{"formula": "Sc2InAlN4", "sg": "C2/m", "xc": "GGA-PBE", "atomic volume [Å^3/atom]": 11}
{"formula": "ordered PbTe0.25S0.75", "sg": "Pm-3m", "xc": "GGA-PBEsol", "atomic volume [Å^3/atom]": 28}